Calculations on randomly located hydrogen interstitial defects (H_i) in Al3Sc (scandium trialuminide) (Pm-3m, no. 221) (12.0 per 100 lattice sites, initial site selected by a machine-learning potential) with GGA-PBEsol (remark: the interstitials may not be on their most stable site) yield a change in energy per interstitial if begun instead on the site that a DFT search chose of -0.02 eV.